Computed values

Q: What does r²SCAN give for Mg5Pt2Ga5 (space group C2/m, no. 12)?
A: The free-carrier plasma frequency is 5.31 eV, the root-mean-square Fermi velocity is 8.40 ×10⁵ m/s, the ρ_0 × λ is 15.6 ×10⁻¹⁶ Ω m², the lowest Drude plasma frequency is 4.56 eV, the maximum plasma frequency is 5.93 eV and the resistivity scaling figure of merit ρλ for the best axis is 13.0 ×10⁻¹⁶ Ω m².